{"formula": "TaNb2BiO10", "sg": "Amm2", "case": "neutral O vacancy (site 3 of 6), 28-atom cell, from the pure elements", "xc": "SevenNet-0 (machine-learned potential)", "defect formation enthalpy ΔHf [eV]": -1.11}
{"formula": "MnCr2S4 (manganese thiochromite)", "sg": "Fd-3m, no. 227", "case": "neutral V_{Cr}, relative to the pure elements, supercell of 28 atoms", "xc": "DFT (PBE)", "remark": "doubtful: it includes the strain energy of another functional's geometry", "defect formation enthalpy ΔHf [eV]": 3.58}
{"formula": "ZrHfS2Se2", "sg": "P-3m1, no. 164", "case": "neutral S_{Se}, relative to the pure elements, supercell of 24 atoms", "xc": "DFT (PBEsol)", "remark": "doubtful: it includes the strain energy of another functional's geometry", "defect formation enthalpy ΔHf [eV]": -0.51}
{"formula": "LuGa3", "sg": "Pm-3m, no. 221", "case": "neutral Ga_{Lu}, 32-atom cell, Lu-rich growth conditions", "xc": "PBEsol+D3(BJ)", "remark": "doubtful: it includes the strain energy of another functional's geometry", "defect formation enthalpy ΔHf [eV]": 3.86}
{"formula": "Sn2S2SeTe", "sg": "P3m1, no. 156", "case": "neutral V_{Se}, relative to the pure elements, supercell of 24 atoms", "xc": "vdW-DF-C09", "remark": "doubtful: it includes the strain energy of another functional's geometry", "defect formation enthalpy ΔHf [eV]": 1.49}
{"formula": "W3MoSi8", "sg": "P2/m, no. 10", "case": "neutral C_{i}, relative to the pure elements, supercell of 24 atoms", "xc": "r2SCAN meta-GGA", "defect formation enthalpy ΔHf [eV]": 4.73}
{"formula": "MgCdTe2", "sg": "P3m1", "case": "neutral Cd vacancy, 36-atom cell, from the pure elements", "xc": "r2SCAN meta-GGA", "defect formation enthalpy ΔHf [eV]": 3.21}
{"formula": "WZ aluminium arsenide", "case": "neutral Cu_{i}, 36-atom cell, As-rich growth conditions", "xc": "DFT (PBE)", "defect formation enthalpy ΔHf [eV]": 1.78}
{"formula": "HfTi3O8", "sg": "C2/m, no. 12", "case": "neutral Hf_{Ti} (site 1 of 2), relative to the pure elements, supercell of 36 atoms", "xc": "DFT (PBEsol)", "remark": "doubtful", "defect formation enthalpy ΔHf [eV]": -1.37}
{"formula": "LaScAl2O6", "sg": "Imm2", "case": "neutral Sc-on-La antisite, 40-atom cell, from the pure elements", "xc": "DFT (PBE)", "defect formation enthalpy ΔHf [eV]": 0.76}
{"formula": "In2AlP3", "sg": "P3m1, no. 156", "case": "neutral V_{P} (next to 3 Al and 1 In), relative to the pure elements, supercell of 24 atoms", "xc": "MACE-MPA-0 (machine-learned potential)", "defect formation enthalpy ΔHf [eV]": 2.85}
{"formula": "Ti5Ge3", "sg": "P63/mcm, no. 193", "case": "neutral Ge_{i}, 32-atom cell, Ge-rich growth conditions", "xc": "DFT (PBEsol)", "defect formation enthalpy ΔHf [eV]": -0.54}